Simulation summary

CdYAl4 (space group Immm, orthorhombic)
functional: SG4
enthalpy of formation: -0.20 eV/atom

GePb3C3Sn (space group Amm2)
functional: BEEF-vdW
calculated band gap: 0.00 eV